Computed values

[r2SCAN ΔSCF on r2SCAN+rVV10 geometries] clean Cu(111) surface, surface Cu atom (bonded to 9 Cu, and to Cl of the adsorbate; level with the adsorbate-free surface's top heavy atom; one of 3 alike) beside reacted WO2Cl2 (split into ClO2W (on Cu) and Cl (on Cu)), coverage = 1.14/nm2 (remark: its lab check passed, but had no case like this; other products may be lower): Cu 2p3/2 core-level binding energy relative to E_F (calibrated against one experimental peak) = 932.60 eV, Cu 2p3/2 CLS relative to the substrate component = -0.20 eV, Cu 2p3/2 initial-state shift vs. the substrate line = -0.32 eV, Cu 2p3/2 core-level shift from the substrate line (final-state part only) = 0.12 eV